Calculated properties

crystal	symmetry	experiment	theory	remark	formation energy [eV atom⁻¹]
cubic HfAu4Zn	F-43m, #216	-	vdW-DF-C09	-	0.02
hexagonal TiTe2 (titanium(IV) telluride)	P63mc, #186	TiTe2 (P-3m1): formation enthalpy = -50.9 kcal/mol	MS-B86bl	doubtful: it includes the strain energy of another functional's geometry	-0.73
orthorhombic Ni3Se	Cmcm, #63	-	AM05	doubtful: it includes the strain energy of another functional's geometry	-0.03
rhombohedral CaBiO3	R-3, #148	-	PBEsol+D3(BJ)	doubtful: it includes the strain energy of another functional's geometry	-1.96
cubic K2NaUI6	Fm-3m, #225	-	HSE	doubtful: it includes the strain energy of another functional's geometry	-1.52
tetragonal WCo2Zn	P4/mmm, #123	-	SevenNet-l3i5 (machine-learned potential)	doubtful: it relaxed to a cell whose proportions differ from the given one's by over 8%	-0.03
monoclinic ordered Sc2Te0.75Se2.25	C2, #5	-	HSE	-	-1.83
tetragonal ordered Sr2.5Ca0.5Hg2	P4/mmm, #123	-	PET-OMat-S (machine-learned potential)	-	-0.44
tetragonal HfZrNbSb	I4/mmm, #139	-	WC	doubtful: it includes the strain energy of another functional's geometry	-0.37
LiAgAl2Se4	I-4	-	GGA-PBEsol	-	-0.82
hexagonal BaSb	P63/mmc, #194	-	HSE	doubtful: it includes the strain energy of another functional's geometry	-1.12
triclinic C6H14N4O4S2	P-1, #2	-	HSE06+D3(BJ)	doubtful: it includes the strain energy of another functional's geometry	-0.44
monoclinic GeGa2S4	C2/m, #12	-	r²SCAN	-	-0.49
cubic NbWMo2	Fm-3m, #225	-	revTPSS	-	-0.11
Y2ScInN4	C2	-	GGA-PBEsol	-	-1.39
orthorhombic Li4FeP2	Immm, #71	-	MACE-MPA-0 (machine-learned potential)	-	-0.22
ZrRuCoAl	F-43m	-	GGA-PBEsol	-	-0.62
MoSn3S2Se6	P3m1	-	PET-OMAD-S (machine-learned potential)	doubtful: it includes the strain energy of another functional's geometry	-0.32
cubic Cs2SeI6	Fm-3m, #225	-	PET-MAD-S 1.6 (machine-learned potential)	-	-1.00
monoclinic Mn2Pt3Ni2	Cm, #8	-	r²SCAN	-	-0.30
monoclinic Ba2SbGeAs	P21/m, #11	-	HSE	doubtful: it includes the strain energy of another functional's geometry	-0.91
tetragonal TaPt2Al2Ge	I4/mmm, #139	-	PET-OMat-S (machine-learned potential)	-	-0.52
tetragonal TaS2 (tantalum disulphide)	P42/mnm, #136	TaS2 (hexagonal): formation enthalpy = -354 kJ/mol (298 K)	MS-PBEl	doubtful: it includes the strain energy of another functional's geometry	-0.76
tetragonal CdPbTe2	P4/mmm, #123	-	GGA-PBEsol	-	-0.28